Simulation summary

| formula | symmetry | system | theory | remark | result |
|---|---|---|---|---|---|
| alpha-Al2O3 | R-3c | Br on O's site, net spin 2 μB at charge +3 and 1 μB at charge +2 | DFT-r2SCAN | one charge is never the lowest (negative U); the spin is unsure; one charge would lose its carrier to a band; from an extrapolated curve; such values missed their lab check | reorganisation energy λ for q = +3, starting at the q = +2 equilibrium geometry 0.87 eV; Huang–Rhys S of the final charge state +3 after a vertical transition at the geometry of charge state +2 16 |
| low quartz (silica) | - | lithium interstitial, total spin moment of 0 μB in the +1 charge state and 1 μB in the 0 charge state | DFT-HSE06 | one charge is never the lowest (negative U); from an extrapolated curve; such values missed their lab check | reorganisation energy λ for q = 0, starting at the q = +1 equilibrium geometry 2.42 eV; Huang–Rhys S of the final charge state 0 after a vertical transition at the geometry of charge state +1 60 |